First-principles data

HSEsol predicts that CdZrZn (P4/nmm) has a density of states within about 0.4 eV of the Fermi level of 0.405 states/eV per atom.

r2SCAN meta-GGA gives WV$_2$C$_2$Si (P6$_3$/mmc, hexagonal) (with the lattice vectors of WTi$_2$C$_2$Si) a density of states within about 0.4 eV of the Fermi level of 0.821 states/eV per atom.

DFT-LDA gives hcp Mg (P63/mmc) a density of states within about 0.4 eV of the Fermi level of 0.373 states/eV per atom.

rev-vdW-DF2 predicts that Nb2TiSnS8 (P-1) (+3% uniaxial strain along [001]) has a density of states within about 0.4 eV of the Fermi level of 0.426 states/eV per atom.

WC predicts that MgMnNi4Au2N2 (I4/mmm) (remark: not the ground state) has a density of states within about 0.4 eV of the Fermi level of 0.612 states/eV per atom, a spin polarisation near the Fermi level of -10.06 % and a largest spin moment on one atom of 3.051 μB.

r2SCAN meta-GGA gives Mg$_9$InGa$_2$ (P4/mmm, tetragonal) a density of states within about 0.4 eV of the Fermi level of 0.373 states/eV per atom.

GGA-PBEsol predicts that ordered Sr$_{0.25}$Ca$_{0.75}$Hg$_2$ (Cm, monoclinic) has a density of states within about 0.4 eV of the Fermi level of 0.511 states/eV per atom and a highest zone-centre vibration of the computed cell of 192.6 cm⁻¹.

optB88-vdW predicts that ZrIr2Co (C2/m) has a density of states within about 0.4 eV of the Fermi level of 0.958 states/eV per atom.